Calculated properties

1. monoclinic hafnia, complex of tantalum substituting for hafnium and nitrogen substituting for oxygen, charge +1, spin 1/2, on the O site with 3 Hf at a mean 2.08 Å, about C1 symmetry, nucleus: O with 3 Hf at 2.05 to 2.13 Å, 2.79 Å from the atom with the most spin: r2SCAN on HSE06 geometries (remark: this charge is never the stable one; the sign means little, as η is near 1) eQV_zz/h at the ¹⁷O nucleus 0.61 MHz